Calculated properties

* ALD surface step BH3* + Cl* → BH2* + HCl* on Mo(110) with 8.9 nm⁻² of preadsorbed Cl, 1.12 nm² cell: harmonic transition-state theory on optB88-vdW//rev-vdW-DF2 (remark: the same calculation in rev-vdW-DF2 missed its lab check on clean surfaces' barriers; the layer rearranges into a higher form than its reference, and a lower one may exist) log10 of the forward rate constant in s⁻¹ at 200 °C, per site at unit coverages 2.5, log10 of the forward rate constant in s⁻¹ at 300 °C, per site at unit coverages 4.5, log10 of the forward rate constant in s⁻¹ at 400 °C, per site at unit coverages 5.9, base-10 logarithm of the per-site reverse rate constant in s⁻¹ at 300 °C and unit coverages 4.6
* dissociation of adsorbed CH3N(CH)CHCH(O)N(CH3)CH3 into adsorbed CH3N(C)CHCH(O)N(CH3)CH3 and H on Co(0001): harmonic transition-state theory on RPBE//rev-vdW-DF2 log₁₀ of the forward rate constant kf (s⁻¹) at 200 °C 9.1, log₁₀ of the forward rate constant kf (s⁻¹) at 300 °C 9.9, log₁₀ of the forward rate constant kf (s⁻¹) at 400 °C 10.4, base-10 logarithm of the per-site reverse rate constant in s⁻¹ at 300 °C and unit coverages 7.5
* surface reaction C6H6(ads) + O(ads) → cyclo[CCHCHCHCHCH](ads) + OH(ads) on Ir(211): harmonic transition-state theory on optB88-vdW//rev-vdW-DF2 (remark: the same calculation in rev-vdW-DF2 missed its lab check on barriers) log10 of the forward rate constant in s⁻¹ at 200 °C, per site at unit coverages -4.7, log10 of the forward rate constant in s⁻¹ at 300 °C, per site at unit coverages -1.6, log10 of the forward rate constant in s⁻¹ at 400 °C, per site at unit coverages 0.7, base-10 logarithm of the per-site reverse rate constant in s⁻¹ at 300 °C and unit coverages 2.6
* the reaction Ru(C6H6)(chd)* + O* → Ru(cyclo[CH2CHCHCHCHCH])(C6H6)* + OH* on Ru(0001), chd: 1,3-cyclohexadiene: harmonic transition-state theory on optB88-vdW//rev-vdW-DF2 (remark: the same calculation in rev-vdW-DF2 missed its lab check on barriers) log10 of the forward rate constant in s⁻¹ at 200 °C, per site at unit coverages -6.2, log10 of the forward rate constant in s⁻¹ at 300 °C, per site at unit coverages -2.9, log10 of the forward rate constant in s⁻¹ at 400 °C, per site at unit coverages -0.5, base-10 logarithm of the per-site reverse rate constant in s⁻¹ at 300 °C and unit coverages -17.4
* reaction Ru(Me-amd)(CO)* → Ru(CO)* + Me-amd* on Ru/Si-terminated CsCl-type RuSi(110), Me-amd: N,N'-dimethylacetamidinate: harmonic transition-state theory on r2SCAN+rVV10//rev-vdW-DF2 (remark: the same calculation in rev-vdW-DF2 missed its lab check on barriers) log₁₀ of the forward rate constant kf (s⁻¹) at 200 °C 2.8, log₁₀ of the forward rate constant kf (s⁻¹) at 300 °C 4.5, log₁₀ of the forward rate constant kf (s⁻¹) at 400 °C 5.7, base-10 logarithm of the per-site reverse rate constant in s⁻¹ at 300 °C and unit coverages 10.3
* fragmentation of surface-bound Mo(NH2)(HF) into surface-bound Mo(NH2) and HF on the (001) face of beta-Mo2N terminated by molybdenum and nitrogen: harmonic transition-state theory on rev-vdW-DF2 (remark: this method missed its lab check on barriers; only an estimate, as no saddle converged) log₁₀ of the forward rate constant kf (s⁻¹) at 200 °C 10.1, log₁₀ of the forward rate constant kf (s⁻¹) at 300 °C 10.6, log₁₀ of the forward rate constant kf (s⁻¹) at 400 °C 11.0, base-10 logarithm of the per-site reverse rate constant in s⁻¹ at 300 °C and unit coverages 11.5
* dissociation of adsorbed CH3OH into adsorbed CH2OH and H on W(110): harmonic transition-state theory on RPBE//rev-vdW-DF2 log₁₀ of the forward rate constant kf (s⁻¹) at 200 °C 3.8, log₁₀ of the forward rate constant kf (s⁻¹) at 300 °C 5.2, log₁₀ of the forward rate constant kf (s⁻¹) at 400 °C 6.2, base-10 logarithm of the per-site reverse rate constant in s⁻¹ at 300 °C and unit coverages 1.9, log10 of the fraction of gas-phase collisions with the surface that lead to reaction at 300 °C -8.6
* surface reaction RhCl(CO)(a) → RhCl(a) + CO(a) on Si-terminated MnP-structured RhSi(011) (axes b < a < c): harmonic transition-state theory on rev-vdW-DF2 (remark: this method missed its lab check on barriers; the barrier may be far too high, as the path may not begin at the reactant's lowest pose) log₁₀ of the forward rate constant kf (s⁻¹) at 200 °C 2.4, log₁₀ of the forward rate constant kf (s⁻¹) at 300 °C 4.2, log₁₀ of the forward rate constant kf (s⁻¹) at 400 °C 5.5, base-10 logarithm of the per-site reverse rate constant in s⁻¹ at 300 °C and unit coverages 9.7
* cyclo[CCCH2CH2CHCHCH2CH](ads) + O(ads) → cyclo[CCCH2CHCHCHCH2CH](ads) + OH(ads) on Rh(211): harmonic transition-state theory on RPBE//rev-vdW-DF2 log10 of the forward rate constant in s⁻¹ at 200 °C, per site at unit coverages -4.2, log10 of the forward rate constant in s⁻¹ at 300 °C, per site at unit coverages -1.2, log10 of the forward rate constant in s⁻¹ at 400 °C, per site at unit coverages 1.0, base-10 logarithm of the per-site reverse rate constant in s⁻¹ at 300 °C and unit coverages -2.7
* reaction AlH(N(CH3)3)* → Al(N(CH3)3)* + H* on Al-terminated θ-CuAl2(001): harmonic transition-state theory on RPBE//rev-vdW-DF2 (remark: the surface itself rearranges) log₁₀ of the forward rate constant kf (s⁻¹) at 200 °C 8.8, log₁₀ of the forward rate constant kf (s⁻¹) at 300 °C 9.5, log₁₀ of the forward rate constant kf (s⁻¹) at 400 °C 10.0, base-10 logarithm of the per-site reverse rate constant in s⁻¹ at 300 °C and unit coverages 9.4
* Ir(CH2CHCH2)(CO)* fragmentation step giving Ir(CO)* + CH2CHCH2* on an IrAl(110) slab with an Al/Ir mixed termination: harmonic transition-state theory on r2SCAN+rVV10//rev-vdW-DF2 (remark: the same calculation in rev-vdW-DF2 missed its lab check on barriers) log₁₀ of the forward rate constant kf (s⁻¹) at 200 °C -0.6, log₁₀ of the forward rate constant kf (s⁻¹) at 300 °C 1.7, log₁₀ of the forward rate constant kf (s⁻¹) at 400 °C 3.3, base-10 logarithm of the per-site reverse rate constant in s⁻¹ at 300 °C and unit coverages 5.6
* the reaction Si3H8* → SiH3SiHSiH3* + H* on Si/Ti-terminated C54-TiSi2(131) (axes a < b < c): harmonic transition-state theory on rev-vdW-DF2 (remark: this method missed its lab check on barriers; it probably has a faster way to split) log₁₀ of the forward rate constant kf (s⁻¹) at 200 °C 12.1, log₁₀ of the forward rate constant kf (s⁻¹) at 300 °C 12.3, log₁₀ of the forward rate constant kf (s⁻¹) at 400 °C 12.5, base-10 logarithm of the per-site reverse rate constant in s⁻¹ at 300 °C and unit coverages 6.7, log10 of the fraction of gas-phase collisions with the surface that lead to reaction at 300 °C 0.0
* reaction cyclo[CH2CH2CH2CH2CH2CH2]* → cyclo[CH2CH2CH2CH2CH2CH]* + H* on Si-terminated Mo3Si(110): harmonic transition-state theory on r2SCAN+rVV10//rev-vdW-DF2 (remark: the same calculation in rev-vdW-DF2 missed its lab check on barriers; the barrier may be too low, as DFT didn't follow the whole path) log₁₀ of the forward rate constant kf (s⁻¹) at 200 °C -1.0, log₁₀ of the forward rate constant kf (s⁻¹) at 300 °C 1.2, log₁₀ of the forward rate constant kf (s⁻¹) at 400 °C 2.9, base-10 logarithm of the per-site reverse rate constant in s⁻¹ at 300 °C and unit coverages 3.1, log10 of the fraction of gas-phase collisions with the surface that lead to reaction at 300 °C -9.6
* the reaction Al(CH3CH(CH2)CH3)(iPr-amd)* → Al(iPr-amd)* + CH3CH(CH2)CH3* on Al/Ni-terminated NiAl(110), iPr-amd: N,N'-diisopropylacetamidinate: harmonic transition-state theory on r2SCAN+rVV10//rev-vdW-DF2 (remark: the same calculation in rev-vdW-DF2 missed its lab check on barriers) log₁₀ of the forward rate constant kf (s⁻¹) at 200 °C 7.2, log₁₀ of the forward rate constant kf (s⁻¹) at 300 °C 8.4, log₁₀ of the forward rate constant kf (s⁻¹) at 400 °C 9.2, base-10 logarithm of the per-site reverse rate constant in s⁻¹ at 300 °C and unit coverages 9.0
* step in which adsorbed MoBr4 and adsorbed SiH3 react to give adsorbed MoBr3 and adsorbed SiH3Br on Si-terminated tetragonal MoSi2(112): harmonic transition-state theory on optB88-vdW//rev-vdW-DF2 (remark: the same calculation in rev-vdW-DF2 missed its lab check on barriers; only an estimate, as no saddle converged) log10 of the forward rate constant in s⁻¹ at 200 °C, per site at unit coverages 6.2, log10 of the forward rate constant in s⁻¹ at 300 °C, per site at unit coverages 7.0, log10 of the forward rate constant in s⁻¹ at 400 °C, per site at unit coverages 7.6, base-10 logarithm of the per-site reverse rate constant in s⁻¹ at 300 °C and unit coverages 1.2
* SiH(a) → H(a) + Si(a) on the NbSi2(10-12) surface terminated by Si: harmonic transition-state theory on RPBE//rev-vdW-DF2 log₁₀ of the forward rate constant kf (s⁻¹) at 200 °C 5.9, log₁₀ of the forward rate constant kf (s⁻¹) at 300 °C 7.2, log₁₀ of the forward rate constant kf (s⁻¹) at 400 °C 8.2, base-10 logarithm of the per-site reverse rate constant in s⁻¹ at 300 °C and unit coverages 7.4
* the reaction SiHCH2CHCH2* → SiCH2CHCH2* + H* on Co/Si-terminated CoSi(100): harmonic transition-state theory on rev-vdW-DF2 (remark: this method missed its lab check on barriers) log₁₀ of the forward rate constant kf (s⁻¹) at 200 °C 10.4, log₁₀ of the forward rate constant kf (s⁻¹) at 300 °C 10.9, log₁₀ of the forward rate constant kf (s⁻¹) at 400 °C 11.3, base-10 logarithm of the per-site reverse rate constant in s⁻¹ at 300 °C and unit coverages 12.9
* elementary step Al(N(CH3)2)Br2* → N(CH3)2* + AlBr2* on Al3Ta(110) with Al termination: harmonic transition-state theory on optB88-vdW//rev-vdW-DF2 (remark: the same calculation in rev-vdW-DF2 missed its lab check on barriers) log₁₀ of the forward rate constant kf (s⁻¹) at 200 °C 1.9, log₁₀ of the forward rate constant kf (s⁻¹) at 300 °C 3.9, log₁₀ of the forward rate constant kf (s⁻¹) at 400 °C 5.3, base-10 logarithm of the per-site reverse rate constant in s⁻¹ at 300 °C and unit coverages 8.7, log10 of the fraction of gas-phase collisions with the surface that lead to reaction at 300 °C 0.0
* rearrangement of adsorbed Ta(NH3)F4 to adsorbed Ta(NH2)(HF)F3 on the N-terminated (10-11) surface of ε-TaN: harmonic transition-state theory on r2SCAN+rVV10//rev-vdW-DF2 (remark: the same calculation in rev-vdW-DF2 missed its lab check on barriers; only an estimate, as no saddle converged) log₁₀ of the forward rate constant kf (s⁻¹) at 200 °C -10.8, log₁₀ of the forward rate constant kf (s⁻¹) at 300 °C -6.5, log₁₀ of the forward rate constant kf (s⁻¹) at 400 °C -3.4, decadic logarithm of the backward rate coefficient in s⁻¹ at 300 °C 1.4
* cleavage of chlorine from surface-bound SiCl3N(CH3)2, with SiCl2N(CH3)2 and Cl both staying adsorbed, on CoSi2(111) terminated by silicon: harmonic transition-state theory on optB88-vdW//rev-vdW-DF2 (remark: the same calculation in rev-vdW-DF2 missed its lab check on barriers) log₁₀ of the forward rate constant kf (s⁻¹) at 200 °C 1.5, log₁₀ of the forward rate constant kf (s⁻¹) at 300 °C 3.3, log₁₀ of the forward rate constant kf (s⁻¹) at 400 °C 4.5, base-10 logarithm of the per-site reverse rate constant in s⁻¹ at 300 °C and unit coverages -3.2, log10 of the fraction of gas-phase collisions with the surface that lead to reaction at 300 °C -8.0
* the reaction Ti(NH)Br3* → TiNBr3* + H* on N/Ti-terminated TiN(100): harmonic transition-state theory on RPBE//rev-vdW-DF2 log₁₀ of the forward rate constant kf (s⁻¹) at 200 °C -3.7, log₁₀ of the forward rate constant kf (s⁻¹) at 300 °C -0.8, log₁₀ of the forward rate constant kf (s⁻¹) at 400 °C 1.2, base-10 logarithm of the per-site reverse rate constant in s⁻¹ at 300 °C and unit coverages 6.7
* the reaction CH3C(O)CC(CH3)O* → CH3CCC(CH3)O* + O* on Al/Rh-terminated RhAl(110): harmonic transition-state theory on r2SCAN+rVV10//rev-vdW-DF2 (remark: the same calculation in rev-vdW-DF2 missed its lab check on barriers) log₁₀ of the forward rate constant kf (s⁻¹) at 200 °C 4.7, log₁₀ of the forward rate constant kf (s⁻¹) at 300 °C 6.1, log₁₀ of the forward rate constant kf (s⁻¹) at 400 °C 7.0, base-10 logarithm of the per-site reverse rate constant in s⁻¹ at 300 °C and unit coverages 3.3
* CH3CNCH2(ads) → CH3CNCH(ads) + H(ads) on Ni-terminated δ-Ni2Si(100) (axes b < a < c): harmonic transition-state theory on RPBE//rev-vdW-DF2 log₁₀ of the forward rate constant kf (s⁻¹) at 200 °C 5.3, log₁₀ of the forward rate constant kf (s⁻¹) at 300 °C 6.7, log₁₀ of the forward rate constant kf (s⁻¹) at 400 °C 7.6, base-10 logarithm of the per-site reverse rate constant in s⁻¹ at 300 °C and unit coverages 9.0
* reaction NiCl2* + Si* → NiCl* + SiCl* on Ni/Si-terminated NiSi(111): harmonic transition-state theory on r2SCAN+rVV10//rev-vdW-DF2 (remark: the same calculation in rev-vdW-DF2 missed its lab check on barriers) log10 of the forward rate constant in s⁻¹ at 200 °C, per site at unit coverages 5.6, log10 of the forward rate constant in s⁻¹ at 300 °C, per site at unit coverages 6.9, log10 of the forward rate constant in s⁻¹ at 400 °C, per site at unit coverages 7.8, base-10 logarithm of the per-site reverse rate constant in s⁻¹ at 300 °C and unit coverages 3.8
* reaction Ti(N(CH3)2)2(C2H5)Cl* + H* → Ti(N(CH3)2)2Cl* + C2H6* on Al-terminated Al3Ti(110): harmonic transition-state theory on RPBE//rev-vdW-DF2 log10 of the forward rate constant in s⁻¹ at 200 °C, per site at unit coverages 10.1, log10 of the forward rate constant in s⁻¹ at 300 °C, per site at unit coverages 10.7, log10 of the forward rate constant in s⁻¹ at 400 °C, per site at unit coverages 11.2, base-10 logarithm of the per-site reverse rate constant in s⁻¹ at 300 °C and unit coverages -6.0
* RuCl2(CO)3(ads) → RuCl2(CO)2(ads) + CO(ads) on RuAl(100) with Al termination: harmonic transition-state theory on optB88-vdW//rev-vdW-DF2 (remark: the same calculation in rev-vdW-DF2 missed its lab check on barriers; it probably has a faster way to split) log₁₀ of the forward rate constant kf (s⁻¹) at 200 °C 3.0, log₁₀ of the forward rate constant kf (s⁻¹) at 300 °C 4.5, log₁₀ of the forward rate constant kf (s⁻¹) at 400 °C 5.5, base-10 logarithm of the per-site reverse rate constant in s⁻¹ at 300 °C and unit coverages 3.8, log10 of the fraction of gas-phase collisions with the surface that lead to reaction at 300 °C 0.0
* dissociation of adsorbed CH3C(CH2)CH3 into adsorbed CH3C(CH2)CH2 and H on Cu(111): harmonic transition-state theory on r2SCAN+rVV10//rev-vdW-DF2 (remark: the same calculation in rev-vdW-DF2 missed its lab check on barriers) log₁₀ of the forward rate constant kf (s⁻¹) at 200 °C 2.8, log₁₀ of the forward rate constant kf (s⁻¹) at 300 °C 4.5, log₁₀ of the forward rate constant kf (s⁻¹) at 400 °C 5.7, base-10 logarithm of the per-site reverse rate constant in s⁻¹ at 300 °C and unit coverages 6.5, log10 of the fraction of gas-phase collisions with the surface that lead to reaction at 300 °C -5.4